* MoSi$_{2}$ (I4/mmm), $\mathrm{Os_{i}}$ diffusion: optB86b-vdW on r²SCAN geometries (remark: not checked against measurements; may not be converged with the cell's size) highest saddle-point energy along the Os diffusion path relative to bulk Os 8.16 eV